Computed values

tetragonal TlGaSeTe (space group P4mm) / WC / N(E) within ~0.2 eV of EF: 0.410 states/eV per atom / mean Fermi speed: 6.446 10⁵ m/s
orthorhombic KScPb2O6 (space group Amm2) / PET-OMat-S (machine-learned potential) / mean atomic volume: 16 Å³ per atom
CdSnS2 (space group P4mm), at 2 GPa / rev-vdW-DF2 / change in cell volume: -8.086 %
hexagonal WMo3Se2Te6 (space group P-6m2) / rev-vdW-DF2 / computed energy band gap: 0.4 eV
orthorhombic Pt3Zn3SnSb (space group Pmm2) / PBEsol / N(E) within ~0.2 eV of EF: 0.302 states/eV per atom
HfTiS6, sheet, -1% biaxial strain in its plane / PBE (remark: doubtful) / VBM depth below vacuum: 5.6 eV
hexagonal ordered Ta0.2Nb0.8P (space group P-6m2) / r2SCAN (remark: doubtful) / formation enthalpy: -1.1 eV atom⁻¹
ordered GeS0.5Se0.5, freestanding sheet / HSE06 / electron affinity: 3.0 eV
trigonal Sn2S2SeTe (space group P3m1), on the lattice of Mo2S2SeTe / LDA / computed energy band gap: 0.0 eV
PbFCl-type BaFI, +1.6% uniaxial strain along [100] / PBEsol / min. optical phonon freq. at Γ (imag. as negative): 65.35 cm-1 / mean high-frequency relative permittivity: 3.895 / direction-averaged n(0): 1.974
orthorhombic Al3B5Ge (space group Amm2) / RPBE (remark: doubtful: it includes the strain energy of another functional's geometry) / formation enthalpy: 0.3 eV atom⁻¹
TaWMo2 (space group P2/m), -2% biaxial strain in the (001) plane / RPBE / mean atomic volume: 16 Å³ per atom
monoclinic Sc4In3N7 (space group C2/m), +2% uniaxial strain along [010] / HSE06 / computed Eg^dir: 2.838 eV
MnCr2O4 (space group Fd-3m) / LDA / total magnetic moment per atom: 0.1 μB per atom [lab value: saturation moment per atom 0.171 μB (spinel, net moment below Curie temperature, conical spiral structure)]
AgPb4O4Cl (space group P4/n), -2.25% biaxial strain in the (001) plane / r2SCAN / computed Eg^dir: 2.805 eV
monoclinic NiPt3GeSi3 (space group Pm), -3.6% biaxial strain in the (010) plane / PBEsol+SOC / computed energy band gap: 0.0 eV
hexagonal YFe3GaBi (space group P-6m2) / SevenNet-l3i5 (machine-learned potential) (remark: not the ground state) / elastic constant C44: 23.99 GPa
trigonal PbSiC2 (space group P3m1) / PBE / harmonic average of the effective mass of holes over crystal directions: 0.316 m_0
InGaAlN3 (space group P3m1) / LDA / harmonic average of the effective mass of holes over crystal directions: 0.531 m_0
trigonal Ge2VSbTe5 (space group P3m1), +1% uniaxial strain along [11-20], other dimensions held / LDA / total magnetic moment per atom: 0.2 μB per atom
Ru3Rh (space group P-6m2), -1.5% biaxial strain in the (0001) plane / PET-MAD-S 1.6 (machine-learned potential) / mean atomic volume: 13 Å³ per atom
monoclinic KY2AgO4 (space group C2/m), -2.4% biaxial strain in the (010) plane / HSE06@PBE / computed energy band gap: 3.7 eV
WMo (space group R3), -3.6% biaxial strain in the (10-10) plane / MACE-MPA-0 (machine-learned potential) / energy relative to the unstrained structure: 38.27 meV/atom / direction-averaged in-plane stress σip (positive for tension): -12.17 GPa
hexagonal ordered W0.5Mo0.5S2 (space group P-6m2), at 1.5 GPa / GFN1-xTB (tight binding) / mean atomic volume: 17 Å³ per atom